Calculations on H2O adsorbed on a full inhibitor layer of pyridine (bound by pyridine → C5H4N* + ½ H2; 4.2 per nm²) on clean Pt(111) surface (slab cell with a surface area of 1.67 nm²) with r²SCAN+rVV10 yield an adsorption-induced change in cell dipole moment, positive with the positive end outward of -0.36 e Å, an adsorption-induced work function change of 0.39 eV, a zero-point energy (ZPE) contribution to the adsorption energy of 0.06 eV and a harmonic ΔS of adsorption at 250 °C and 1 bar of -115 J/(mol K).

Calculations on the reaction HfCp2Cl2 → C10H9Cl2Hf* + H* (by C-H scission; HfCp2Cl2 = dichlorobis(cyclopentadienyl)hafnium) on bare Co(0001) (0.84 nm² cell) with RPBE//r²SCAN+rVV10 (remark: r2SCAN+rVV10 missed its lab check on barriers) yield a TS energy relative to separated reactants of 1.74 eV.

With transition-state theory on rev-vdW-DF2//r²SCAN+rVV10, we obtain for the reaction TiCl4 → TiCl3* + Cl* at a full inhibitor layer of acetylacetone (enol) (bound by Hacac → C5H7O2* + ½ H2; 3.4 per nm²), less one molecule per cell, on bare TiN(100) (1.78 nm² cell, gas at 10 Pa) (remark: not checked against measurements; from a constrained structure, not a true saddle; the adsorbed precursor is ionized, so this holds only at about one per cell; the rate leaves out the wait in a deeper state, so may be far too fast; the top may be a constrained point on the way into the layer; with estimated vibrations) a common logarithm of the net per-site reaction rate in s⁻¹ at 150 °C, competition from other reactions ignored of 3.9, a common logarithm of the net per-site reaction rate in s⁻¹ at 250 °C, competition from other reactions ignored of 3.2 and a common logarithm of the net per-site reaction rate in s⁻¹ at 350 °C, competition from other reactions ignored of 2.6.

Calculations on the reaction Hf(MeCp)2Me2 → Hf(MeCp)2Me* + Me* (Hf(MeCp)2Me2 = dimethylbis(methylcyclopentadienyl)hafnium) on clean Ru(0001) surface (slab cell with a surface area of 1.57 nm²) with optB88-vdW//r²SCAN+rVV10 (remark: r2SCAN+rVV10 missed its lab check on barriers; a higher saddle may lie on the way; a lower path may exist; the adsorbed molecule has a nearly broken bond) yield an activation barrier from the adsorbed state of 0.28 eV.

With HSE06-D3(BJ)//r²SCAN+rVV10, we obtain for diethylzinc adsorbed on amorphous HfO₂ with 6.7 OH/nm² (slab cell with a surface area of 1.19 nm²) (remark: not checked against measurements; one patch of a glass that a learned potential made) a molecular adsorption energy (negative if bound) of -1.16 eV.

Calculations on the reaction O-H* + Mo(NMe2)4 → O-Mo(NMe2)3* + HNMe2 (Mo(NMe2)4 = tetrakis(dimethylamido)molybdenum) on a-WO₃ with 4.1 OH/nm² (W native oxide model) (slab cell with a surface area of 1.46 nm²) with r²SCAN+rVV10 (remark: one patch of a glass that a learned potential made) yield a Bader charge of the reacting H atom at the transition state of 0.62 e, a Bader charge of the reacting Mo atom at the transition state of 2.18 e and a Bader charge of the reacting N atom at the transition state of -1.17 e.

Calculations on MoO2Cl2 adsorbed on a full inhibitor layer of (dimethylamino)dimethyl(octyl)silane (bound by SiMe2(nOct)(NMe2) + H* → SiC10H23* + C2H7N; 2.7 per nm²) on amorphous Al₂O₃ with 7.2 OH/nm² (slab cell with a surface area of 1.11 nm²) with HSE06-D3(BJ)//r²SCAN+rVV10 (remark: not checked against measurements; one patch of a glass that a learned potential made; the slab has a lower form) yield a molecular adsorption energy (negative if bound) of -0.76 eV.

With optB88-vdW//r²SCAN+rVV10, we obtain for the reaction Si-H* + Ge2H6 → Si-GeH2(GeH3)* + H2 on Si(110), with one H on each top Si atom (1.25 nm² cell) (remark: r2SCAN+rVV10 missed its lab check on barriers; a lower path may exist) an activation barrier from the adsorbed state of 2.54 eV and a TS energy relative to separated reactants of 2.18 eV.

With transition-state theory on ωB97M-V//r²SCAN+rVV10, we obtain for the reaction O-[C3H9Si]* + Mn(iPr-amd)2 → O-Mn(iPr-amd)* + [C3H9Si]iPr-amd (Mn(iPr-amd)2 = bis(N,N'-diisopropylacetamidinato)manganese) at a full inhibitor layer of (dimethylamino)trimethylsilane (bound by SiMe3(NMe2) + H* → SiC3H9* + C2H7N; 2.8 per nm²), less one molecule per cell, on amorphous SiO2 with 4.1 OH per nm² (1.45 nm² cell, gas at 10 Pa) (remark: not checked against measurements; a higher saddle may lie on the way; an unconfirmed saddle; crowded by its periodic images; one patch of a glass that a learned potential made; the slab has a lower form; with estimated vibrations) a common logarithm of the net per-site reaction rate in s⁻¹ at 150 °C, competition from other reactions ignored of -27.1, a common logarithm of the net per-site reaction rate in s⁻¹ at 250 °C, competition from other reactions ignored of -23.0 and a common logarithm of the net per-site reaction rate in s⁻¹ at 350 °C, competition from other reactions ignored of -20.3.

Calculations on the reaction Si2Cl6 → Si2Cl5* + Cl* at a full inhibitor layer of butanethiol (bound by BuSH → C4H9S* + ½ H2; 6.1 per nm²), less one molecule per cell, on clean W(110) surface (1.48 nm² periodic slab, gas held at 10 Pa) with transition-state theory on optB88-vdW//r²SCAN+rVV10 (remark: not checked against measurements; from a constrained structure, not a true saddle; the inhibitors move aside, over an unknown barrier; the reference layer relaxed to a lower form; with estimated vibrations) yield a log10 of the rate constant from the adsorbed state in s⁻¹ at 400 °C of -5.8.

With ωB97M-V//r²SCAN+rVV10, we obtain for bis(acetylacetonato)dicarbonylruthenium adsorbed on amorphous TiO₂ with 4.1 OH/nm² (slab cell with a surface area of 1.46 nm²) (remark: not checked against measurements; a lower, reacted state exists; one patch of a glass that a learned potential made) a molecular adsorption energy (negative if bound) of -1.42 eV.

Calculations on the reaction O-H* + HfCl4 → O-HfCl3* + HCl on GaN(0001), with OH on three in four of the top Ga atoms and H2O on the rest (1.05 nm² cell, gas at 10 Pa) with transition-state theory on optB88-vdW//r²SCAN+rVV10 (remark: r2SCAN+rVV10 missed its lab check on sticking probabilities; a lower path may exist; includes a surface proton's move; other bonds change too; the polar slab has an unscreened field; the slab has a lower form) yield a common logarithm of the net per-site reaction rate in s⁻¹ at 150 °C, competition from other reactions ignored of 4.2, a common logarithm of the net per-site reaction rate in s⁻¹ at 250 °C, competition from other reactions ignored of 4.1, a common logarithm of the net per-site reaction rate in s⁻¹ at 350 °C, competition from other reactions ignored of 4.1 and a common logarithm of the net per-site reaction rate in s⁻¹ at 450 °C, competition from other reactions ignored of 4.0.

With optB88-vdW//r²SCAN+rVV10, we obtain for the reaction C2H3O2* → CH3* + CO2 at a full inhibitor layer of acetic acid (bound by AcOH + OH* → C2H3O2* + H2O; 3.8 per nm²) on disordered RuO₂ adlayer on Ru(0001) with surface OH coverage of 3.8 per nm² (model of native RuOx on Ru) (slab cell with a surface area of 1.57 nm²) (remark: r2SCAN+rVV10 missed its lab check on layers' densities and losses; a higher saddle may lie on the way; a structure isn't fully relaxed; its electronic state is in doubt; one patch of a glass that a learned potential made) an energy barrier to reaction of 1.91 eV.

Calculations on the reaction C3H9OSi* + H* → C3H10OSi at a full inhibitor layer of (dimethylamino)trimethylsilane (bound by SiMe3(NMe2) + H* → SiC3H9* + C2H7N; 2.8 per nm²) on hydroxylated wurtzite ZnO(0001) (5.6 bridging OH/nm²) (slab cell with a surface area of 1.44 nm²) with rev-vdW-DF2//r²SCAN+rVV10 (remark: r2SCAN+rVV10 missed its lab check on layers' densities and losses; the polar slab has an unscreened field) yield an E_rxn, adsorbed final state of 0.95 eV, an energy of reaction to the separated products of 2.33 eV and a gaseous product desorption energy of 1.37 eV.

With transition-state theory on optB88-vdW//r²SCAN+rVV10, we obtain for the reaction Ru(EtCp)2 → Ru(EtCp)* + EtCp* (Ru(EtCp)2 = bis(ethylcyclopentadienyl)ruthenium) on pristine NiAl(110) (0.92 nm² periodic slab, gas held at 10 Pa) (remark: r2SCAN+rVV10 missed its lab check on sticking probabilities; a lower path may exist; crowded by its periodic images; with estimated vibrations) a log10 of the rate constant from the adsorbed state in s⁻¹ at 250 °C of -4.9.

Calculations on (benzene)(1,3-cyclohexadiene)ruthenium adsorbed on a full inhibitor layer of aniline (bound by aniline → C6H6N* + ½ H2; 5.4 per nm²), less one molecule per cell, on clean Cu(111) surface (1.48 nm² periodic slab, gas held at 10 Pa) with transition-state theory on rev-vdW-DF2//r²SCAN+rVV10 (remark: not checked against measurements; with estimated vibrations) yield a log10 of the equilibrium fractional coverage by the intact molecule at 250 °C, ignoring reactions of -9.1.

With transition-state theory on r²SCAN+rVV10, we obtain for the reaction Mo(CO)6 → Mo(CO)5* + CO* at a full inhibitor layer of butyltrihydroxysilane (bound by Si(nBu)(OH)3 → SiC4H11O3* + ½ H2; 5.2 per nm²), less one molecule per cell, on bare Mo(110) (1.54 nm² cell, gas at 10 Pa) (remark: not checked against measurements; from a constrained structure, not a true saddle; the final products' energy is unknown; the reference layer relaxed to a lower form; with estimated vibrations) a common logarithm of the net per-site reaction rate in s⁻¹ at 150 °C, competition from other reactions ignored of -48.0, a common logarithm of the net per-site reaction rate in s⁻¹ at 250 °C, competition from other reactions ignored of -39.5 and a common logarithm of the net per-site reaction rate in s⁻¹ at 350 °C, competition from other reactions ignored of -33.7.

With HSE06-D3(BJ)//r²SCAN+rVV10, we obtain for SiH3Cl adsorbed on H-terminated Si₀.₅Ge₀.₅(100)-(2×1) (one H per dimer atom) (slab cell with a surface area of 1.22 nm²) (remark: not checked against measurements; one random arrangement of the alloy) a molecular adsorption energy (negative if bound) of -0.41 eV.

Calculations on the reaction N-H* + Ru(PhEt)(Et-chd) → N-Ru(PhEt)(Et-chd·H)* (Ru(PhEt)(Et-chd) = (1-ethyl-1,4-cyclohexadiene)(ethylbenzene)ruthenium) on amorphous Si₂N₂O surface model with NH₂, OH and NH groups at respective areal densities of 1.7, 3.4 and 3.4 nm⁻² (1.18 nm² periodic slab, gas held at 10 Pa) with transition-state theory on ωB97M-V//r²SCAN+rVV10 (remark: r2SCAN+rVV10 missed its lab check on sticking probabilities; a lower path may exist; its edge-sharing tetrahedra may be unusually reactive; one patch of a glass that a learned potential made; the product can fall back, so it assumes a further step that takes 1 s; the slab has a lower form; with estimated vibrations) yield a common logarithm of the net per-site reaction rate in s⁻¹ at 150 °C, competition from other reactions ignored of -19.5, a common logarithm of the net per-site reaction rate in s⁻¹ at 250 °C, competition from other reactions ignored of -18.9, a common logarithm of the net per-site reaction rate in s⁻¹ at 350 °C, competition from other reactions ignored of -18.5 and a common logarithm of the net per-site reaction rate in s⁻¹ at 450 °C, competition from other reactions ignored of -18.1.

With transition-state theory on optB88-vdW//r²SCAN+rVV10, we obtain for the reaction [C6H6N]* + Ru(tmm)(CO)3 → [C6H6N]Ru(tmm)(CO)2* + CO (Ru(tmm)(CO)3 = tricarbonyl(trimethylenemethane)ruthenium) at a full inhibitor layer of aniline (bound by aniline + OH* → C6H6N* + H2O; 4.3 per nm²), less one molecule per cell, on amorphous InGaZnO₄ with 6.9 OH/nm² (1.16 nm² periodic slab, gas held at 10 Pa) (remark: not checked against measurements; a higher saddle may lie on the way; a spectator ligand has slipped on or left its metal; one patch of a glass that a learned potential made; the slab has a lower form; with estimated vibrations) a log10 of the rate constant from the adsorbed state in s⁻¹ at 250 °C of -17.5.